We ran DFT (r2SCAN) on a Ga dangling bond (backed by three As) near the interface of Al2O3 on In0.5Ga0.5As(110) (0.8 Å into the In0.5Ga0.5As from interface 2, the lower (110) face of In0.5Ga0.5As against Al2O3, total charge 0, reaction: Ga• + H2 → Ga-H + H) (remark: one path at one site in one model; the released atom ends up bonded, not free; may include a change elsewhere in the stack; the products have a lower arrangement; only H's modes are counted; not checked against measurements) and found that its zero-point energy correction to the forward activation energy, with hydrogen is -0.075 eV, its ZPE correction to the forward barrier (D) is -0.053 eV, its zero-point energy correction to the reverse barrier for hydrogen is -0.109 eV, its zero-point energy correction to the reverse barrier for deuterium is -0.077 eV, its ΔE_ZPE (reaction, H) is 0.034 eV and its ΔZPE of reaction for D is 0.024 eV.